With PBEsol ΔSCF on r²SCAN+rVV10 geometries, we obtain for a surface Zr atom (bonded to 6 O, and to O of the adsorbate; 1.6 Å below the adsorbate-free surface's top heavy atom) beside intact adsorbed MeCHO on hydroxylated m-ZrO2(-111) at a bridging OH coverage of 4.5 nm⁻² (surface coverage 0.75 nm⁻²) (remark: its lab check passed, but had no case like this; its calibration, in a metal, may not carry over; a bond of the surface opens; less sure for a transition metal in a compound) a Zr 3d5/2 core-level binding energy (CLBE, from the surface's pre-adsorption vacuum level, aligned to one measured peak) of 185.74 eV.